Simulation summary

Formula & Case & Method & Remark & Result \\
\hline
a-Si₃N₄ with 4.3 NH₂/nm² and 4.3 NH/nm² & reaction N-H* + SiMe3(NEt2) → N-SiMe3* + HNEt2 (SiMe3(NEt2) = (diethylamino)trimethylsilane), at a gas pressure of 10 Pa, in a 1.16 nm² simulation cell & transition-state theory on rev-vdW-DF2//r²SCAN+rVV10 & this method missed its lab check on sticking probabilities; its edge-sharing tetrahedra may be unusually reactive; one patch of a glass that a learned potential made; the slab has a lower form & log10 of the net rate per site in s⁻¹, ignoring competing reactions (150 °C) -13.0; log10 of the net rate per site in s⁻¹, ignoring competing reactions (250 °C) -11.2; log10 of the net rate per site in s⁻¹, ignoring competing reactions (350 °C) -9.9; log10 of the net rate per site in s⁻¹, ignoring competing reactions (450 °C) -9.0 \\
methylated a-SiO₂ slab modeling SiOCH, bearing 2.8 Si-CH₃ groups and 1.4 OH groups per nm² & reaction C-H* + RuO4 → C-(RuO4·H)* at a full inhibitor layer of HCOOH (bound by HCOOH + OH* → CHO2* + H2O; 1.4 per nm²), at a gas pressure of 10 Pa, in a 1.45 nm² simulation cell & transition-state theory on optB88-vdW//r²SCAN+rVV10 & not checked against measurements; one patch of a glass that a learned potential made; the slab may have a lower form; with estimated vibrations & log10 of the net rate per site in s⁻¹, ignoring competing reactions (150 °C) -8.1; log10 of the net rate per site in s⁻¹, ignoring competing reactions (250 °C) -6.5; log10 of the net rate per site in s⁻¹, ignoring competing reactions (350 °C) -5.6 \\
amorphous MoO₃ slab with a surface OH density of 4.1 per nm², modeling the native oxide on molybdenum & reaction OH* + H2 → H* + H2O, at a gas pressure of 10 Pa, in a 1.46 nm² simulation cell & transition-state theory on optB88-vdW//r²SCAN+rVV10 & r2SCAN+rVV10 missed its lab check on barriers; a higher saddle may lie on the way; a lower path may exist; one patch of a glass that a learned potential made; other bonds change too & log10 of the net rate per site in s⁻¹, ignoring competing reactions (150 °C) -17.7; log10 of the net rate per site in s⁻¹, ignoring competing reactions (250 °C) -13.1; log10 of the net rate per site in s⁻¹, ignoring competing reactions (350 °C) -10.0; log10 of the net rate per site in s⁻¹, ignoring competing reactions (450 °C) -7.7 \\
bare Ru(0001) & reaction Ru(EtCp)2 → C14H17Ru* + H* (by C-H scission; Ru(EtCp)2 = bis(ethylcyclopentadienyl)ruthenium) at a full inhibitor layer of pentanenitrile (bound by BuCN → C5H8N* + ½ H2; 2.5 per nm²), 1.57 nm² cell, gas at 10 Pa & transition-state theory on rev-vdW-DF2//r²SCAN+rVV10 & not checked against measurements; an unconfirmed saddle; assumes that the H is carried off; with estimated vibrations & log10 of the net rate per site in s⁻¹, ignoring competing reactions (150 °C) -1.8; log10 of the net rate per site in s⁻¹, ignoring competing reactions (250 °C) -1.8; log10 of the net rate per site in s⁻¹, ignoring competing reactions (350 °C) -1.7 \\
bare W(110) & reaction Ru(EtCp)2 → C14H17Ru* + H* (by C-H scission; Ru(EtCp)2 = bis(ethylcyclopentadienyl)ruthenium) at a full inhibitor layer of acetic acid (bound by AcOH → C2H3O2* + ½ H2; 7.4 per nm²), less one molecule per cell,, 1.48 nm² cell, gas at 10 Pa & transition-state theory on rev-vdW-DF2//r²SCAN+rVV10 & not checked against measurements; assumes that the H is carried off; with estimated vibrations & log10 of the net rate per site in s⁻¹, ignoring competing reactions (150 °C) -17.1; log10 of the net rate per site in s⁻¹, ignoring competing reactions (250 °C) -14.2; log10 of the net rate per site in s⁻¹, ignoring competing reactions (350 °C) -12.2 \\
TiN(111) ending in a complete oxygen layer at the would-be nitrogen sites, with every third O atom bonded to H & reaction Ru(tmm)(CO)3 → Ru(tmm)(CO)2* + CO (Ru(tmm)(CO)3 = tricarbonyl(trimethylenemethane)ruthenium) at a full inhibitor layer of trimethoxy(propyl)silane (bound by Si(nPr)(OMe)3 + H* → SiC5H13O2* + CH4O; 1.8 per nm²), less one molecule per cell,, at a gas pressure of 10 Pa, in a 1.62 nm² simulation cell & transition-state theory on optB88-vdW//r²SCAN+rVV10 & not checked against measurements; a spectator ligand has slipped on or left its metal; from a constrained structure, not a true saddle; other bonds change too; the top may be a constrained point on the way into the layer; with estimated vibrations & log10 of the net rate per site in s⁻¹, ignoring competing reactions (150 °C) -13.8; log10 of the net rate per site in s⁻¹, ignoring competing reactions (250 °C) -11.2; log10 of the net rate per site in s⁻¹, ignoring competing reactions (350 °C) -9.5 \\
amorphous Al₂O₃ film surface with an areal OH density of 7.2/nm² & reaction MoCl5 → MoCl4* + Cl* at a full inhibitor layer of 1,2,4-triazole (bound by triazole + OH* → C2H2N3* + H2O; 2.7 per nm²), at a gas pressure of 10 Pa, in a 1.11 nm² simulation cell & transition-state theory on HSE06-D3(BJ)//r²SCAN+rVV10 & not checked against measurements; from a constrained structure, not a true saddle; one patch of a glass that a learned potential made; the product can fall back, so it assumes a further step that takes 1 s; the slab has a lower form; the top may be a constrained point on the way into the layer; with estimated vibrations & log10 of the net rate per site in s⁻¹, ignoring competing reactions (250 °C) -1.1; log10 of the net rate per site in s⁻¹, ignoring competing reactions (400 °C) -1.5; log10 of the net rate per site in s⁻¹, ignoring competing reactions (550 °C) -3.7 \\
amorphous HfO2 with 6.7 OH per nm² & reaction [C4H9O3P]H* + MoO2Cl2 → [C4H9O3P]MoO2Cl* + HCl at a full inhibitor layer of butylphosphonic acid (bound by BuPO3H2 + OH* → PC4H10O3* + H2O; 3.3 per nm²), 1.19 nm² cell, gas at 10 Pa & transition-state theory on HSE06-D3(BJ)//r²SCAN+rVV10 & not checked against measurements; an unconfirmed saddle; one patch of a glass that a learned potential made; the separated products may be too high; with estimated vibrations & log10 of the net rate per site in s⁻¹, ignoring competing reactions (250 °C) -1.2; log10 of the net rate per site in s⁻¹, ignoring competing reactions (400 °C) -1.1; log10 of the net rate per site in s⁻¹, ignoring competing reactions (550 °C) -1.0 \\
native cobalt oxide, modelled as wurtzite CoO(0001) with 5.7 bridging OH/nm² & reaction [C5H7O2]* + MoCl5 → Cl* + [C5H7O2]MoCl4* at a full inhibitor layer of acetylacetone (enol) (bound by Hacac + OH* → C5H7O2* + H2O; 2.8 per nm²), less one molecule per cell,, at a gas pressure of 10 Pa, in a 1.40 nm² simulation cell & transition-state theory on r²SCAN+rVV10 & not checked against measurements; in the adsorbed product the ligand only bridges to the surface; its electronic state is in doubt; other bonds change too; the product can fall back, so it assumes a further step that takes 1 s; with estimated vibrations & log10 of the net rate per site in s⁻¹, ignoring competing reactions (250 °C) -9.8; log10 of the net rate per site in s⁻¹, ignoring competing reactions (400 °C) -7.5; log10 of the net rate per site in s⁻¹, ignoring competing reactions (550 °C) -6.0 \\
Si₀.₅Ge₀.₅(100)-2×1 surface with one hydrogen atom bonded to each end of every dimer & reaction PCl3 → PCl2* + Cl* (opening one of the surface's Si-Ge bonds), at a gas pressure of 10 Pa, in a 1.22 nm² simulation cell & transition-state theory on rev-vdW-DF2//r²SCAN+rVV10 & this method missed its lab check on sticking probabilities; a lower path may exist; one random arrangement of the alloy; with estimated vibrations & log10 of the net rate per site in s⁻¹, ignoring competing reactions (150 °C) -12.6; log10 of the net rate per site in s⁻¹, ignoring competing reactions (250 °C) -10.2; log10 of the net rate per site in s⁻¹, ignoring competing reactions (350 °C) -8.6; log10 of the net rate per site in s⁻¹, ignoring competing reactions (450 °C) -7.6 \\
amorphous WO₃, OH coverage 4.1 nm⁻² (native WOx model) & reaction HfCp(NMe2)3 → Hf(C5H5)(NMe2)2* + NMe2* (HfCp(NMe2)3 = (cyclopentadienyl)tris(dimethylamido)hafnium), at a gas pressure of 10 Pa, in a 1.46 nm² simulation cell & transition-state theory on HSE06-D3(BJ)//r²SCAN+rVV10 & r2SCAN+rVV10 missed its lab check on sticking probabilities; one patch of a glass that a learned potential made; the product can fall back, so it assumes a further step that takes 1 s; with estimated vibrations & log10 of the net rate per site in s⁻¹, ignoring competing reactions (150 °C) 1.9; log10 of the net rate per site in s⁻¹, ignoring competing reactions (250 °C) -1.8; log10 of the net rate per site in s⁻¹, ignoring competing reactions (350 °C) -4.3; log10 of the net rate per site in s⁻¹, ignoring competing reactions (450 °C) -6.2 \\
clean Mo(110) surface & reaction C4H10O3P* → C4H9* + HO3P* at a full inhibitor layer of butylphosphonic acid (bound by BuPO3H2 → PC4H10O3* + ½ H2; 5.9 per nm²), in-plane cell area 1.54 nm² & transition-state theory on r²SCAN+rVV10 & this method missed its lab check on layers' densities and losses; a lower path may exist; a structure isn't fully relaxed; faster ways of decomposing weren't searched; other bonds change too; the product can fall back, so it assumes a further step that takes 1 s; the products may lie far above their lowest places; with estimated vibrations & log10 of the net rate per site in s⁻¹, ignoring competing reactions (150 °C) -64.7; log10 of the net rate per site in s⁻¹, ignoring competing reactions (250 °C) -52.3; log10 of the net rate per site in s⁻¹, ignoring competing reactions (350 °C) -43.9; log10 of the net rate per site in s⁻¹, ignoring competing reactions (450 °C) -37.9 \\
Si(110) slab with one H adsorbed on each Si atom of the top layer & reaction Si-H* + SiH3Me → Si-SiH2Me* + H2 (SiH3Me = methylsilane), at a gas pressure of 10 Pa, in a 1.25 nm² simulation cell & transition-state theory on r²SCAN+rVV10 & this method missed its lab check on sticking probabilities; a lower path may exist & log10 of the net rate per site in s⁻¹, ignoring competing reactions (150 °C) -25.5; log10 of the net rate per site in s⁻¹, ignoring competing reactions (250 °C) -20.3; log10 of the net rate per site in s⁻¹, ignoring competing reactions (350 °C) -16.7; log10 of the net rate per site in s⁻¹, ignoring competing reactions (450 °C) -14.2 \\
AlN(0001), with NH2 on three in four of the top Al atoms and NH3 on the rest, carrying the product of N-H* + Mo(NtBu)2(NMe2)2 → N-Mo(NtBu)2(NMe2)* + HNMe2 & reaction Mo(NtBu)2(NMe2)* + H2 → MoH(NtBu)(NHtBu)(NMe2)*, at a gas pressure of 10 Pa, in a 1.00 nm² simulation cell & transition-state theory on HSE06-D3(BJ)//r²SCAN+rVV10 & not checked against measurements; the polar slab has an unscreened field; the precursor's own reaction is doubtful; the product can fall back, so it assumes a further step that takes 1 s; with estimated vibrations & log10 of the net rate per site in s⁻¹, ignoring competing reactions (150 °C) -19.4; log10 of the net rate per site in s⁻¹, ignoring competing reactions (250 °C) -17.8; log10 of the net rate per site in s⁻¹, ignoring competing reactions (350 °C) -16.8; log10 of the net rate per site in s⁻¹, ignoring competing reactions (450 °C) -16.1 \\
clean Cu(111) surface & reaction [C2H2O2]H* + RuO4 → [C2H2O2]ORuO2(OH)* at a full inhibitor layer of acetic acid (bound by AcOH → C2H3O2* + ½ H2; 6.7 per nm²), at a gas pressure of 10 Pa, in a 1.48 nm² simulation cell & transition-state theory on r²SCAN+rVV10 & not checked against measurements; from a constrained structure, not a true saddle; the adsorbed precursor is ionized, so this holds only at about one per cell; the product can fall back, so it assumes a further step that takes 1 s; with estimated vibrations & log10 of the net rate per site in s⁻¹, ignoring competing reactions (150 °C) -0.3; log10 of the net rate per site in s⁻¹, ignoring competing reactions (250 °C) -2.8; log10 of the net rate per site in s⁻¹, ignoring competing reactions (350 °C) -4.4 \\